crystal; symmetry; functional; remark; result; experimental value
VRuPd2; P4/mmm, no. 123; r²SCAN; -; "largest atomic moment 0.96 μB; magnetisation 0.00 T; size of the spin polarisation at Fermi level 0.0 %"; -
Na5Cu2Ni3O10; P-1, no. 2; r²SCAN+U; -; formation energy -1.29 eV per atom; -
Sc3Zr5Co4Si8; Pm, no. 6; r²SCAN; the magnetic order is undecided; "largest atomic moment 0.80 μB; magnetisation 0.10 T; size of the spin polarisation at Fermi level 32 %; lead of parallel spins over the best other order 3 meV per magnetic atom"; -
Ag3F8; P-1, no. 2; r²SCAN; -; "largest atomic moment 0.53 μB; magnetisation 0.00 T; lead of parallel spins over the best other order -7 meV per magnetic atom"; -
CoF3; C2/m; r²SCAN+U; -; formation energy -2.10 eV per atom; CoF3 (R-3c): formation enthalpy = -185 kcal/mol, or -2.01 eV/atom (298 K)
Nb9O18I10; P-1, no. 2; r²SCAN+rVV10; -; "density 4.41 g/cm³; energy above competing phases 28 meV/atom; cohesive energy 5.57 eV/atom"; -
MnO(OH); Pna21; r²SCAN+U+rVV10; -; calculated least direct gap 1.04 eV; -
Rb2PdO2; Immm, no. 71; r²SCAN+rVV10; -; bulk modulus 64 GPa; -